First-principles data

* AgPd2Zn (P4/mmm), started as Cmmm: PET-MAD-S 1.6 (machine-learned potential) formation energy -0.3 eV/atom
* CrPd₅Te (P4/mmm, No. 123): HSE06 hybrid DFT calculated band gap 0.0 eV
* V₉MoW (Cm, No. 8), under 3 GPa: DFT (PBEsol) volume 13 Å³/atom
* Ba₃P₂O₂S₆ (P3̄m1, No. 164): r²SCAN-L (remark: doubtful: it includes the strain energy of another functional's geometry) formation energy -1.8 eV/atom